First-principles data

BaBiCuSe₃ (No. 63) was studied in HSE, where its calculated Eg (direct) equals 2.183 eV.